1. bare Mo(110) surface relative to amorphous Ta2O5 with 4.7 OH nm⁻², initial uptake of MoCl5 after the inhibitor aniline (100 Pa; a full layer wherever it stays), precursor at 10 Pa: transition-state theory on r²SCAN+rVV10 (no better than guessing on published processes) (remark: this method missed its lab check on sticking probabilities; first steps on ideal surfaces, not a film's selectivity; one patch of a glass that a learned potential made; the limits are for a further step that takes 1 s or no time; the slab has a lower form; this approach missed its lab check on selectivity; uptake on Ta2O5 is rough) lower limit of log10 of the uptake rate on Mo(110) over that on Ta2O5 (250 °C) 2.8, lower limit of log10 of the uptake rate on Mo(110) over that on Ta2O5 (400 °C) 1.3, lower limit of log10 of the uptake rate on Mo(110) over that on Ta2O5 (550 °C) 0.8, upper limit of log10 of the uptake rate on Mo(110) over that on Ta2O5 (250 °C) 11.4, upper limit of log10 of the uptake rate on Mo(110) over that on Ta2O5 (400 °C) 12.7, upper limit of log10 of the uptake rate on Mo(110) over that on Ta2O5 (550 °C) 13.4